Formula, Space group, Case, Functional, Remark, Result
Pb₇S₃Se₄, C2/m, -, DFT-PBEsol, -, lowest optical phonon at the zone centre (negative if imaginary) 32.92 cm⁻¹
Cr3Al, Pm-3n, "Pb substituting for Al, 1 in 8", DFT (LDA), -, density of states within about 0.4 eV of the Fermi level 0.714 states/eV per atom
KNaHg₂Br₆ (potassium sodium mercury bromide), R-3, "(11-20) face, slab thickness = 3.6 Å", DFT (LDA), doubtful: it includes the strain energy of another functional's geometry, surface energy 0.26 J/m2
Sn3Si8C3, Cm, -, DFT-PBEsol, -, density of states within about 0.4 eV of the Fermi level 0.206 states/eV per atom
NaY₂AgSe₄ (sodium yttrium silver selenide), P2/m, "Cd on the Ag site (Cd_Ag), 1 out of 4", DFT-PBEsol, -, substitution energy 0.08 eV
W3Mo3Al2, R32, "(10-10) surface, 10.1 Å film", DFT-r2SCAN, -, density of states within about 0.2 eV of the Fermi level 0.687 states/eV per atom
HfFe₆Ga₆ intermetallic, Immm, "neutral Ga monovacancy (V_Ga) (site 2 of 3), 26-atom supercell", DFT-r2SCAN, -, mean outward shift of the defect site's first shell of neighbours -0.028 Å; largest shift of a host atom 0.084 Å
Cs₄Re₆Se₁₃ (cesium rhenium selenide), C2/c, "Os on the Re site (Os_Re) (site 2 of 3), 1 out of 12", DFT-PBEsol, -, substitution energy 1.24 eV